{"formula": "Hg₃S₄Zn", "sg": "Amm2, no. 38", "xc": "vdW-DF3-opt2", "energy of mixing from ZnS and HgS in the P42/mnm structure [meV/atom]": 20.98}